Simulation summary

1. Ba$_2$Pt$_4$GaGe$_3$ [#115]: DFT (r2SCAN) 5p orbital population per Ba atom (occupied states) 6.0, E$_F$-referenced center of mass of the occupied Ba 5p partial DOS -13.18 eV, 5d orbital population per Pt atom (occupied states) 9.1, E$_F$-referenced center of mass of the occupied Pt 5d partial DOS -3.44 eV, 4s orbital population per Ga atom (occupied states) 1.4, E$_F$-referenced center of mass of the occupied Ga 4s partial DOS -6.27 eV
2. Ca$_4$Mg$_3$Cu$_2$ [#12]: DFT (r2SCAN) perceptual lightness L* 87, CIELAB a* 1, yellowness (b*) 6, chroma (C*$_{ab}$) 6